Computed values

## P-62m TaN(10-10) on Cmc21 Bi2GeO5(110)
r2SCAN+rVV10 results
shortest distance across the interface: 1.92 angstrom
interface dipole: 1.81 eV

## Pb2ZrTiO6 (R3m), Ni on Ti's site
r2SCAN with HSE06 band edges results
remark: this method failed its lab check on such levels
(2+/0) defect level above the top of the valence band: 0.26 eV

## CuHg2GaTe4 (I-42m), holes
HSE06 + SOC results
maximum S²σ/τ at 300 K: 4.7 ×10¹⁰ W/(m K² s)
maximum S²σ/τ at 600 K: 14 ×10¹⁰ W/(m K² s)
maximum S²σ/τ at 900 K: 26 ×10¹⁰ W/(m K² s)

## Sr3SnTe4 (P4/mmm)
HSE06 + SOC results
intrinsic thermopower at 600 K with a scattering rate proportional to the density of states: 15 uV/K
intrinsic thermopower at 900 K with a scattering rate proportional to the density of states: 30 uV/K

## brookite TiO<sub>2</sub> (Pbca), point defect Cl<sub>O</sub>, site 8c at 0.18 0.51 0.35, in the growth that favours it most
r2SCAN with HSE06 band edges results
remark: further charges may be stable
formation energy (E<sub>F</sub> = E<sub>g</sub>/2): 0.22 eV

## MnNi6Ge (P4/mmm)
r2SCAN + SOC results
MAE density: -0.41 MJ/m³
magnetocrystalline anisotropy (MCA): -0.033 meV per magnetic atom

## La<sub>3</sub>Co<sub>2</sub>Zn<sub>4</sub> intermetallic (C2/m)
r²SCAN results
Curie–Weiss temperature: 2.1 K
magnon energy bandwidth: 183 meV
speed of the fastest magnons: 61 km s⁻¹
lowest magnon velocity: 41 km s⁻¹

## CaMg2Au2 (I4/mmm), 197Au Mössbauer spectrum
r²SCAN results
ΔE<sub>Q</sub>(Au): -2.12 mm/s
V<sub>zz</sub>(Au): -19.9 ×10²¹ V/m²
asymmetry parameter η of the Au EFG tensor: 0.00